Simulation summary

orthorhombic ordered In0.5Ga0.5P0.5Sb0.5 in Pmm2, No. 25, ε_[100] = -1.5%, uniaxial by DFT (PBEsol) (remark: without LO-TO splitting) => highest phonon wavenumber at q = 0 (without LO–TO splitting) 311 cm-1
rhombohedral AgYTe2 in R3m, No. 160 by DFT (r2SCAN) => mean atomic volume 36.7 A^3/atom
monoclinic Fr3HBrCl in C2/m, No. 12 by DFT (r2SCAN) => electron effective mass 0.44 m_e
orthorhombic Ta2NbWRu2 in Cmmm, No. 65, at 20 gigapascals by MACE-MPA-0 (machine-learned potential) => mean atomic volume 15.3 A^3/atom